Calculated properties

## OsAs2P2 (space group P2_1/c)
HSE06 hybrid DFT results
calculated minimum direct band gap: 1.10 eV

## Ba3PdO4 (space group Immm)
HSE06 hybrid DFT results
calculated minimum direct band gap: 3.32 eV
calculated E_gap with SO coupling: 3.31 eV

## Li4Al3Te6I (space group R3)
HSE06 hybrid DFT results
calculated minimum direct band gap: 3.47 eV

## Tl2Zn3S4 (space group Ibam)
r2SCAN+rVV10 results
calculated minimum direct band gap: 1.83 eV

## Si4TeO11 (space group R-3c)
HSE06 hybrid DFT results
calculated minimum direct band gap: 5.30 eV
calculated E_gap with SO coupling: 5.26 eV

## CsAlO2 (space group C2/c)
r2SCAN meta-GGA results
calculated minimum direct band gap: 4.57 eV

## Cs2HgSnSe2S2 (space group C2/c)
HSE06 hybrid DFT results
calculated minimum direct band gap: 1.77 eV

## NbIrSi (space group F-43m)
HSE06 hybrid DFT results
calculated minimum direct band gap: 1.75 eV
calculated E_gap with SO coupling: 1.11 eV
density: 10.15 g/cm³
energy above the lowest-energy combination of other phases: 115 meV atom⁻¹

## GdIn3O6 (space group Ia-3)
HSE06 hybrid DFT results
calculated minimum direct band gap: 3.00 eV
calculated E_gap with SO coupling: 2.98 eV

## CsScBr4 (space group P2_1/c)
HSE06 hybrid DFT results
calculated minimum direct band gap: 4.59 eV
calculated E_gap with SO coupling: 4.50 eV
density: 3.41 g/cm³
energy above the lowest-energy combination of other phases: 20 meV atom⁻¹

## RbTe2O6 (space group C2/m)
HSE06 hybrid DFT results
calculated minimum direct band gap: 2.18 eV

## NOF3 (space group P2_1/c)
HSE06 hybrid DFT results
calculated minimum direct band gap: 7.71 eV